Task: estimate the DFT (LDA) result for the (11-20) MgZr surface (R-3m, #166) (6.1 Å thick film).
Answer: D(E) averaged from about 0.2 eV below to about 0.2 eV above E_F 1.212 states/eV per atom

Task: estimate the rev-vdW-DF2 result for the (10-10) Ta₅NbN₆ surface (P-62m, #189) (9.0 Å thick film).
Answer: D(E) averaged from about 0.2 eV below to about 0.2 eV above E_F 0.358 states/eV per atom

Q: What does DFT (PBEsol) give for the (010) CoNiGeSi surface (Pmc2₁, #26) (17.8 Å thick film)?
A: The D(E) averaged from about 0.2 eV below to about 0.2 eV above E_F is 0.378 states/eV per atom.

Q: What does optB88-vdW give for the (101) Zr₂Ir surface (I4/mcm, #140) (10.6 Å thick film)?
A: The D(E) averaged from about 0.2 eV below to about 0.2 eV above E_F is 1.165 states/eV per atom.